P on the Co site at the Σ11 (113)[1-10] symmetric tilt grain boundary in fluorite CoSi2, substituting for Co 3.6 Å from the boundary plane, one solute atom per 0.94 nm²; r²SCAN (remark: not checked against measurements); segregation energy from a substitutional site in bulk CoSi2 (negative if bound) 0.41 eV
Cu substituting for Co at the coincidence interface of Si-terminated CoSi2(111) with Ta-terminated WC-type TaN(0001), one solute atom per 0.86 nm², matched at 7:12 surface cells, rotated by 10.9°, TaN strained by -2.2% and -2.2%; r²SCAN (remark: not checked against measurements; an idealized interface, with no sites tried inside the TaN); segregation energy from a substitutional site in bulk CoSi2 (negative if bound) (most stable site) 0.09 eV